a freestanding (001)-oriented antipolar Pbca HfO2 thin film with a thickness of 6 cation layers (indexed on a 10.0 × 5.2 × 5.0 Å cell, bare, doped with 2 Gd for Hf and 1 O vacancy per 52 Å² cell, dopants in the outermost cation layer) was studied in LDA on r2SCAN+rVV10 geometries (remark: the same calculation in r2SCAN+rVV10 missed its lab check; includes a rearrangement of a face with the dopants in the middle), where its segregation energy referenced to dopants in the middle of the film (negative when segregation is favored) equals -0.651 eV per Gd.